Compound & Space group & Method & E$_{form}$ [eV per atom] & observed \\
\hline
Mn2CuHg & Fm-3m & r2SCAN & 0.06 & - \\
rock-salt SSc & Fm$\bar{3}$m, no. 225 & r2SCAN & -2.11 & formation enthalpy -413 kJ/mol (NaCl type, 298 K) \\
LiFeSe2 & P-42m & r2SCAN+rVV10 & -0.75 & - \\
CdMn$_3$Se$_4$ & Pmma, no. 51 & HSE06 & -0.92 & - \\
Ga$_5$NiSiSr$_2$ & Pmma, no. 51 & r2SCAN & -0.49 & - \\
AlHf$_3$N$_5$ & Pnma, no. 62 & r2SCAN & -1.78 & - \\
Co2BeZn & P-6m2 & r2SCAN & 0.02 & - \\
AuGaO$_4$Zr & P$\bar{1}$, no. 2 & r2SCAN & -2.23 & - \\
Ga$_3$GeV$_4$ & P4/mmm, no. 123 & PBEsol & -0.18 & - \\
Ti2SiO6 & P-31m & r2SCAN & -2.97 & - \\
CsCuCoF6 & C2/c & r2SCAN+U & -2.33 & - \\
Ir$_{11}$Ru & P$\bar{1}$, no. 2 & r2SCAN & -0.02 & - \\